Computed values

[PBEsol+SOC] tetragonal Ti3Pt2Au [P4/mmm]: density of states within about 0.2 eV of the Fermi level = 1.218 states/eV per atom
[DFT (LDA)] Ti2B [R3m]: density of states within about 0.2 eV of the Fermi level = 0.777 states/eV per atom
[DFT-PBEsol] trigonal Hf4Al2CF [P-3m1]: density of states within about 0.2 eV of the Fermi level = 0.431 states/eV per atom, shear modulus (Hill average) = 67.07 GPa, Young's modulus (Hill average) = 170.1 GPa, elastic constant C11 = 239.8 GPa, elastic constant C12 = 64.53 GPa, elastic constant C13 = 87.65 GPa
[DFT-r2SCAN] rhombohedral BaPdLi2 [R-3m]: density of states within about 0.2 eV of the Fermi level = 0.585 states/eV per atom, mean Fermi velocity = 3.515 10⁵ m/s, Drude plasma energy (mean over directions) = 3.068 eV, Drude plasma energy (in the basal plane) = 2.882 eV, Drude plasma energy (along c) = 3.410 eV, resistivity times mean free path, ρλ (mean over directions) = 23.87 10⁻¹⁶ Ω m²